At the DD-RSH-CAM with spin-orbit coupling level, TlW6Br9Cl4 in Imm2 shows a theoretical DD-RSH-CAM minimum direct gap minus fundamental gap of 0.07 eV.

At the DFT-HSE06 level, MnFe2O6 in P312 shows a HSE06 band gap of 1.80 eV.

According to r2SCAN+rVV10, Ba2CaI6 in Fm-3m has a density ρ of 4.83 g cm⁻³, an energy above the convex hull of competing phases of 218 meV atom⁻¹ and an E_coh of 3.50 eV/atom.

At the r2SCAN+rVV10 level, Li3FeF6 in R-3 shows a density ρ of 3.11 g cm⁻³ and an E_coh of 4.47 eV/atom.

According to r2SCAN+U, RbCr2F6 in F222 has a density ρ of 3.18 g cm⁻³.

At the DFT-r2SCAN level, Pb2OF2 in P4_2/nmc shows a density ρ of 8.08 g cm⁻³, an energy above the convex hull of competing phases of -12 meV atom⁻¹ and an E_coh of 4.09 eV/atom. As measured, it has a density of 8.16 g/cm³ (single crystal, measured density).

At the DFT-r2SCAN level, TiFe6Ga2Ge4 in P6/mmm shows a density ρ of 7.59 g cm⁻³, an energy above the convex hull of competing phases of 11 meV atom⁻¹, an E_coh of 4.31 eV/atom and a DOS at the Fermi level of 0.48 per eV per atom.

At the r2SCAN+U level, Mn2CrO6 in P1 (element: Li) shows a mean binding energy of lithium in the interstices of 3.85 eV/atom, an average Li intercalation voltage of 3.85 V, a volumetric swelling on lithium uptake of 3.4 %, a lithium uptake in atoms per formula unit of 0.5 and an energy above the convex hull of competing phases when fully loaded with lithium of 26 meV atom⁻¹.